gaseous Sn(tBu)(NMe2), name: (tert-butyl)(dimethylamido)tin by binary-encounter-Bethe (BEB) theory on G0W0 levels//ωB97X-D3(BJ) (remark: not checked against measurements) => k_iz (Maxwellian, T_e = 2 eV) 1.3e-15 m³/s, k_iz (Maxwellian, T_e = 3 eV) 8e-15 m³/s, k_iz (Maxwellian, T_e = 5 eV) 4.3e-14 m³/s, k_iz (Maxwellian, T_e = 10 eV) 2e-13 m³/s
gaseous HfCp2(OMe), name: bis(cyclopentadienyl)(methoxo)hafnium by binary-encounter-Bethe (BEB) theory on G0W0 levels//ωB97X-D3(BJ) (remark: not checked against measurements) => k_iz (Maxwellian, T_e = 2 eV) 3e-15 m³/s, k_iz (Maxwellian, T_e = 3 eV) 1.4e-14 m³/s, k_iz (Maxwellian, T_e = 5 eV) 6.6e-14 m³/s, k_iz (Maxwellian, T_e = 10 eV) 2.8e-13 m³/s
gaseous Cu(nacnac)(CO), name: carbonyl(N,N'-dimethyl-2,4-pentanediiminato)copper by binary-encounter-Bethe (BEB) theory on G0W0 levels//ωB97X-D3(BJ) (remark: not checked against measurements) => k_iz (Maxwellian, T_e = 2 eV) 1.4e-15 m³/s, k_iz (Maxwellian, T_e = 3 eV) 8e-15 m³/s, k_iz (Maxwellian, T_e = 5 eV) 4.2e-14 m³/s, k_iz (Maxwellian, T_e = 10 eV) 2e-13 m³/s
gaseous MoO2(NH2)(iPr-amd), name: amido(N,N'-diisopropylacetamidinato)dioxomolybdenum by binary-encounter-Bethe (BEB) theory on Hartree-Fock orbitals with an ωB97M-V threshold (remark: not checked against measurements) => k_iz (Maxwellian, T_e = 2 eV) 6.2e-16 m³/s, k_iz (Maxwellian, T_e = 3 eV) 4.8e-15 m³/s, k_iz (Maxwellian, T_e = 5 eV) 3.4e-14 m³/s, k_iz (Maxwellian, T_e = 10 eV) 1.9e-13 m³/s
gaseous Sc(OEt)3, name: triethoxoscandium by binary-encounter-Bethe (BEB) theory on Hartree-Fock orbitals with an ωB97M-V threshold (remark: not checked against measurements) => k_iz (Maxwellian, T_e = 2 eV) 3.8e-16 m³/s, k_iz (Maxwellian, T_e = 3 eV) 3.5e-15 m³/s, k_iz (Maxwellian, T_e = 5 eV) 2.5e-14 m³/s, k_iz (Maxwellian, T_e = 10 eV) 1.5e-13 m³/s
gaseous GaH(OMe), name: hydrido(methoxo)gallium by binary-encounter-Bethe (BEB) theory on G0W0 levels//ωB97X-D3(BJ) (remark: not checked against measurements) => k_iz (Maxwellian, T_e = 2 eV) 3.4e-16 m³/s, k_iz (Maxwellian, T_e = 3 eV) 2.2e-15 m³/s, k_iz (Maxwellian, T_e = 5 eV) 1.3e-14 m³/s, k_iz (Maxwellian, T_e = 10 eV) 6.1e-14 m³/s
gaseous SiF3Br, name: bromotrifluorosilane by binary-encounter-Bethe (BEB) theory on G0W0 levels//ωB97X-D3(BJ) (remark: not checked against measurements) => k_iz (Maxwellian, T_e = 2 eV) 7.8e-17 m³/s, k_iz (Maxwellian, T_e = 3 eV) 8.9e-16 m³/s, k_iz (Maxwellian, T_e = 5 eV) 7.6e-15 m³/s, k_iz (Maxwellian, T_e = 10 eV) 4.9e-14 m³/s
gaseous Sn(OtBu)2, name: bis(tert-butoxo)tin by binary-encounter-Bethe (BEB) theory on G0W0 levels//ωB97X-D3(BJ) (remark: not checked against measurements) => k_iz (Maxwellian, T_e = 2 eV) 7.4e-16 m³/s, k_iz (Maxwellian, T_e = 3 eV) 6.1e-15 m³/s, k_iz (Maxwellian, T_e = 5 eV) 4.1e-14 m³/s, k_iz (Maxwellian, T_e = 10 eV) 2.2e-13 m³/s
gaseous CdH, name: cadmium monohydride by binary-encounter-Bethe (BEB) theory on G0W0 levels//ωB97X-D3(BJ) (remark: not checked against measurements) => k_iz (Maxwellian, T_e = 2 eV) 5.7e-16 m³/s, k_iz (Maxwellian, T_e = 3 eV) 2.9e-15 m³/s, k_iz (Maxwellian, T_e = 5 eV) 1.3e-14 m³/s, k_iz (Maxwellian, T_e = 10 eV) 4.9e-14 m³/s
gaseous ReO3Br, name: bromotrioxorhenium by binary-encounter-Bethe (BEB) theory on G0W0 levels//ωB97X-D3(BJ) (remark: not checked against measurements) => k_iz (Maxwellian, T_e = 2 eV) 1.3e-16 m³/s, k_iz (Maxwellian, T_e = 3 eV) 1.5e-15 m³/s, k_iz (Maxwellian, T_e = 5 eV) 1.2e-14 m³/s, k_iz (Maxwellian, T_e = 10 eV) 7.3e-14 m³/s
gaseous IMe, name: 1,3-dimethylimidazol-2-ylidene by binary-encounter-Bethe (BEB) theory on G0W0 levels//ωB97X-D3(BJ) (remark: not checked against measurements) => k_iz (Maxwellian, T_e = 2 eV) 7e-16 m³/s, k_iz (Maxwellian, T_e = 3 eV) 4.5e-15 m³/s, k_iz (Maxwellian, T_e = 5 eV) 2.5e-14 m³/s, k_iz (Maxwellian, T_e = 10 eV) 1.2e-13 m³/s
gaseous Mg(OH)(Me-amd), name: (N,N'-dimethylacetamidinato)(hydroxo)magnesium by binary-encounter-Bethe (BEB) theory on G0W0 levels//ωB97X-D3(BJ) (remark: not checked against measurements) => k_iz (Maxwellian, T_e = 2 eV) 6.9e-16 m³/s, k_iz (Maxwellian, T_e = 3 eV) 4.8e-15 m³/s, k_iz (Maxwellian, T_e = 5 eV) 2.9e-14 m³/s, k_iz (Maxwellian, T_e = 10 eV) 1.4e-13 m³/s
gaseous AlMe2(OH), name: hydroxodimethylaluminium by binary-encounter-Bethe (BEB) theory on G0W0 levels//ωB97X-D3(BJ) (remark: not checked against measurements) => k_iz (Maxwellian, T_e = 2 eV) 2.1e-16 m³/s, k_iz (Maxwellian, T_e = 3 eV) 2e-15 m³/s, k_iz (Maxwellian, T_e = 5 eV) 1.4e-14 m³/s, k_iz (Maxwellian, T_e = 10 eV) 7.8e-14 m³/s
gaseous ScCl3(NH3), name: amminetrichloroscandium by binary-encounter-Bethe (BEB) theory on G0W0 levels//ωB97X-D3(BJ) (remark: not checked against measurements) => k_iz (Maxwellian, T_e = 2 eV) 3.8e-16 m³/s, k_iz (Maxwellian, T_e = 3 eV) 3.5e-15 m³/s, k_iz (Maxwellian, T_e = 5 eV) 2.4e-14 m³/s, k_iz (Maxwellian, T_e = 10 eV) 1.3e-13 m³/s
gaseous SbMe2(NHMe), name: dimethyl(methylamido)antimony by binary-encounter-Bethe (BEB) theory on G0W0 levels//ωB97X-D3(BJ) (remark: not checked against measurements) => k_iz (Maxwellian, T_e = 2 eV) 7.2e-16 m³/s, k_iz (Maxwellian, T_e = 3 eV) 4.9e-15 m³/s, k_iz (Maxwellian, T_e = 5 eV) 2.8e-14 m³/s, k_iz (Maxwellian, T_e = 10 eV) 1.3e-13 m³/s
gaseous V(OMe)3, name: trimethoxovanadium by binary-encounter-Bethe (BEB) theory on G0W0 levels//ωB97X-D3(BJ) (remark: not checked against measurements) => k_iz (Maxwellian, T_e = 2 eV) 5.2e-16 m³/s, k_iz (Maxwellian, T_e = 3 eV) 3.9e-15 m³/s, k_iz (Maxwellian, T_e = 5 eV) 2.4e-14 m³/s, k_iz (Maxwellian, T_e = 10 eV) 1.3e-13 m³/s
gaseous RhBr4, name: rhodium tetrabromide by binary-encounter-Bethe (BEB) theory on G0W0 levels//ωB97X-D3(BJ) (remark: not checked against measurements) => k_iz (Maxwellian, T_e = 2 eV) 7.7e-16 m³/s, k_iz (Maxwellian, T_e = 3 eV) 6.2e-15 m³/s, k_iz (Maxwellian, T_e = 5 eV) 3.8e-14 m³/s, k_iz (Maxwellian, T_e = 10 eV) 1.8e-13 m³/s
gaseous AsH2(hmds), name: (bis(trimethylsilyl)amino)arsine by binary-encounter-Bethe (BEB) theory on G0W0 levels//ωB97X-D3(BJ) (remark: not checked against measurements) => k_iz (Maxwellian, T_e = 2 eV) 8.8e-16 m³/s, k_iz (Maxwellian, T_e = 3 eV) 7.2e-15 m³/s, k_iz (Maxwellian, T_e = 5 eV) 4.7e-14 m³/s, k_iz (Maxwellian, T_e = 10 eV) 2.4e-13 m³/s
gaseous SnEtCl2, name: dichloro(ethyl)tin by binary-encounter-Bethe (BEB) theory on G0W0 levels//ωB97X-D3(BJ) (remark: not checked against measurements) => k_iz (Maxwellian, T_e = 2 eV) 4.7e-16 m³/s, k_iz (Maxwellian, T_e = 3 eV) 3.9e-15 m³/s, k_iz (Maxwellian, T_e = 5 eV) 2.5e-14 m³/s, k_iz (Maxwellian, T_e = 10 eV) 1.3e-13 m³/s
gaseous MoCl5(NHMe), name: pentachloro(methylamido)molybdenum by binary-encounter-Bethe (BEB) theory on G0W0 levels//ωB97X-D3(BJ) (remark: not checked against measurements) => k_iz (Maxwellian, T_e = 2 eV) 6.6e-16 m³/s, k_iz (Maxwellian, T_e = 3 eV) 5.9e-15 m³/s, k_iz (Maxwellian, T_e = 5 eV) 4e-14 m³/s, k_iz (Maxwellian, T_e = 10 eV) 2.1e-13 m³/s
gaseous TaCl(OEt), name: chloro(ethoxo)tantalum by binary-encounter-Bethe (BEB) theory on G0W0 levels//ωB97X-D3(BJ) (remark: not checked against measurements; a ground state's spin is unsure; spin-contaminated) => k_iz (Maxwellian, T_e = 2 eV) 1.3e-15 m³/s, k_iz (Maxwellian, T_e = 3 eV) 6.8e-15 m³/s, k_iz (Maxwellian, T_e = 5 eV) 3.3e-14 m³/s, k_iz (Maxwellian, T_e = 10 eV) 1.4e-13 m³/s
gaseous AsH(NEtMe)2, name: bis(ethylmethylamino)arsine by binary-encounter-Bethe (BEB) theory on Hartree-Fock orbitals with an ωB97M-V threshold (remark: not checked against measurements) => k_iz (Maxwellian, T_e = 2 eV) 7.9e-16 m³/s, k_iz (Maxwellian, T_e = 3 eV) 5.4e-15 m³/s, k_iz (Maxwellian, T_e = 5 eV) 3.2e-14 m³/s, k_iz (Maxwellian, T_e = 10 eV) 1.7e-13 m³/s
gaseous BPhCl2, name: dichloro(phenyl)borane by binary-encounter-Bethe (BEB) theory on Hartree-Fock orbitals with an ωB97M-V threshold (remark: not checked against measurements) => k_iz (Maxwellian, T_e = 2 eV) 4.6e-16 m³/s, k_iz (Maxwellian, T_e = 3 eV) 3.7e-15 m³/s, k_iz (Maxwellian, T_e = 5 eV) 2.5e-14 m³/s, k_iz (Maxwellian, T_e = 10 eV) 1.3e-13 m³/s
gaseous P(NMe2), name: (dimethylamido)phosphorus by binary-encounter-Bethe (BEB) theory on G0W0 levels//ωB97X-D3(BJ) (remark: not checked against measurements) => k_iz (Maxwellian, T_e = 2 eV) 1.1e-15 m³/s, k_iz (Maxwellian, T_e = 3 eV) 5.5e-15 m³/s, k_iz (Maxwellian, T_e = 5 eV) 2.5e-14 m³/s, k_iz (Maxwellian, T_e = 10 eV) 1e-13 m³/s
gaseous Ir(dmae)2, name: bis(2-dimethylaminoethoxo)iridium by binary-encounter-Bethe (BEB) theory on G0W0 levels//ωB97X-D3(BJ) (remark: not checked against measurements) => k_iz (Maxwellian, T_e = 2 eV) 3.5e-15 m³/s, k_iz (Maxwellian, T_e = 3 eV) 1.7e-14 m³/s, k_iz (Maxwellian, T_e = 5 eV) 7.9e-14 m³/s, k_iz (Maxwellian, T_e = 10 eV) 3.3e-13 m³/s
gaseous ZrCl3(OSiH3), name: trichloro(siloxo)zirconium by binary-encounter-Bethe (BEB) theory on G0W0 levels//ωB97X-D3(BJ) (remark: not checked against measurements) => k_iz (Maxwellian, T_e = 2 eV) 3e-16 m³/s, k_iz (Maxwellian, T_e = 3 eV) 3.2e-15 m³/s, k_iz (Maxwellian, T_e = 5 eV) 2.4e-14 m³/s, k_iz (Maxwellian, T_e = 10 eV) 1.4e-13 m³/s
gaseous ReO3H, name: hydridotrioxorhenium by binary-encounter-Bethe (BEB) theory on G0W0 levels//ωB97X-D3(BJ) (remark: not checked against measurements) => k_iz (Maxwellian, T_e = 2 eV) 6.7e-17 m³/s, k_iz (Maxwellian, T_e = 3 eV) 8.5e-16 m³/s, k_iz (Maxwellian, T_e = 5 eV) 7.6e-15 m³/s, k_iz (Maxwellian, T_e = 10 eV) 4.9e-14 m³/s
gaseous SiF3(OtBu), name: (tert-butoxy)trifluorosilane by binary-encounter-Bethe (BEB) theory on G0W0 levels//ωB97X-D3(BJ) (remark: not checked against measurements) => k_iz (Maxwellian, T_e = 2 eV) 1.2e-16 m³/s, k_iz (Maxwellian, T_e = 3 eV) 1.5e-15 m³/s, k_iz (Maxwellian, T_e = 5 eV) 1.4e-14 m³/s, k_iz (Maxwellian, T_e = 10 eV) 9.3e-14 m³/s
gaseous TeH(OSiMe3), name: hydrido(trimethylsiloxo)tellurium by binary-encounter-Bethe (BEB) theory on G0W0 levels//ωB97X-D3(BJ) (remark: not checked against measurements) => k_iz (Maxwellian, T_e = 2 eV) 8e-16 m³/s, k_iz (Maxwellian, T_e = 3 eV) 5.5e-15 m³/s, k_iz (Maxwellian, T_e = 5 eV) 3.2e-14 m³/s, k_iz (Maxwellian, T_e = 10 eV) 1.5e-13 m³/s
gaseous MoCl5(NiPr2), name: pentachloro(diisopropylamido)molybdenum by binary-encounter-Bethe (BEB) theory on G0W0 levels//ωB97X-D3(BJ) (remark: not checked against measurements; spin-contaminated) => k_iz (Maxwellian, T_e = 2 eV) 9.3e-16 m³/s, k_iz (Maxwellian, T_e = 3 eV) 8.3e-15 m³/s, k_iz (Maxwellian, T_e = 5 eV) 5.7e-14 m³/s, k_iz (Maxwellian, T_e = 10 eV) 3e-13 m³/s
gaseous Cu(acac)(N2), name: (acetylacetonato)(dinitrogen)copper by binary-encounter-Bethe (BEB) theory on G0W0 levels//ωB97X-D3(BJ) (remark: not checked against measurements) => k_iz (Maxwellian, T_e = 2 eV) 6.9e-16 m³/s, k_iz (Maxwellian, T_e = 3 eV) 4.7e-15 m³/s, k_iz (Maxwellian, T_e = 5 eV) 2.8e-14 m³/s, k_iz (Maxwellian, T_e = 10 eV) 1.4e-13 m³/s
gaseous InFBr, name: bromofluoroindium by binary-encounter-Bethe (BEB) theory on G0W0 levels//ωB97X-D3(BJ) (remark: not checked against measurements) => k_iz (Maxwellian, T_e = 2 eV) 2.8e-16 m³/s, k_iz (Maxwellian, T_e = 3 eV) 2.2e-15 m³/s, k_iz (Maxwellian, T_e = 5 eV) 1.4e-14 m³/s, k_iz (Maxwellian, T_e = 10 eV) 6.8e-14 m³/s